DFT results

formula; system; theory; remark; ΔE_el(separated reactants → reactant complex) [kJ mol⁻¹]; TS1 electronic energy relative to infinitely separated reactants (Si-O bond forming, H transferring) [kJ mol⁻¹]; adduct-intermediate electronic energy measured from the reactants at infinite separation [kJ mol⁻¹]; electronic energy of the second transition state relative to the separated reactants (Si-O forms, Si-Si breaks, O-O breaks and 2 H transfers) [kJ/mol]; relative electronic energy of the product complex (separated reactants set to zero) [kJ mol⁻¹]
Si-Si bond oxidation step in aqueous H2SO5 for Si(OH)2-Si on a (100)-like edge of a ten-atom cage cluster cut from bulk Si and terminated with H; 3 extra waters included explicitly, relative to the preassociated etchant at 1 M, multistep oxidation path; ωB97M-V/SMD//B3LYP-D4; this method missed its lab check; -44.7; 24.8; -19.0; 10.2; -575.8